r²SCAN+rVV10 gives B2TeS2 [P21/m, no. 11] a formation enthalpy of -0.36 eV atom⁻¹.
r²SCAN+U predicts that InTiF4 [Pna21, no. 33] has a formation enthalpy of -3.08 eV atom⁻¹.
r²SCAN+rVV10 gives ScAs3S6 [P1, no. 1] a formation enthalpy of -0.65 eV atom⁻¹.
HSE gives NaTcPO5 [P321, no. 150] a formation enthalpy of -1.98 eV atom⁻¹.
r²SCAN+rVV10 gives LaBiSnS5 [I4/mmm, no. 139] a formation enthalpy of -0.83 eV atom⁻¹.
r²SCAN gives Ba2OTe [P4/nmm] a formation enthalpy of -2.49 eV atom⁻¹.
r²SCAN+rVV10 predicts that Ag3Sn5Bi2 [P-3m1, no. 164] has a formation enthalpy of 0.12 eV atom⁻¹.
HSE06+D3 gives HfSbSiSe6 [P-1, no. 2] a formation enthalpy of -0.72 eV atom⁻¹.